Simulation summary

[GGA-PBEsol] hydroxylated (101) face of α-cristobalite SiO2 with 4.9 OH nm⁻² present as single silanols, band of the skeletal bend at CH bonded to two C and O (mixed with the rock of CH3 bonded to C; skeletal bend at Hf bonded to two Cl and three O; 2 modes per cell) at the reacting site after the step O-HfCl3* + iPrOH → O-HfCl2(OiPr)* + HCl (earlier: HfCl4 binds at O-H and loses Cl as HCl), cell area 1.6 nm² (remark: such values missed their lab check in r2SCAN+rVV10; another conformer than in r2SCAN+rVV10; the product may have lower forms): intensity-weighted average harmonic wavenumber = 432 cm⁻¹